crystal  symmetry  method  Sommerfeld constant γ [mJ/(mol K²)]
Ti$_{4}$Mo$_{3}$Zn  Im$\bar{3}$m  PBEsol with the coupling to phonons  45.27
Cu2TeSe  P4mm  PBEsol with the coupling to phonons  8.33
Li5Ge2  R-3m  PBEsol with the coupling to phonons  3.01
Sc$_{3}$MgN  Pm$\bar{3}$m  PBEsol with the coupling to phonons  28.05
Ti$_{2}$TaO  R$\bar{3}$m  PBEsol with the coupling to phonons  8.33
SrCuSi$_{3}$  I4mm  PBEsol with the coupling to phonons  3.14
Li2MgZn  F-43m  PBEsol with the coupling to phonons  4.95
AcTc$_{4}$Si$_{2}$  Cmmm  PBEsol with the coupling to phonons  21.94
Li$_{6}$SiSb  P4/mmm  PBEsol with the coupling to phonons  6.97
NaIn$_{4}$Pb$_{3}$  P$\bar{6}$m2  PBEsol with the coupling to phonons  21.88
YRh$_{2}$B$_{2}$C  I4/mmm  PBEsol with the coupling to phonons  6.74
RaIn$_{2}$Ga$_{2}$  I4/mmm  PBEsol with the coupling to phonons  3.21
Sc$_{2}$CuAl$_{3}$  R$\bar{3}$m  PBEsol with the coupling to phonons  13.47
Ra3Pd2PtCd3  P-62m  PBEsol with the coupling to phonons  8.55
dirhodium phosphide (Rh$_{2}$P)  Fm$\bar{3}$m  PBEsol with the coupling to phonons  2.56
Ti$_{3}$Si  Pm$\bar{3}$n  PBEsol with the coupling to phonons  30.85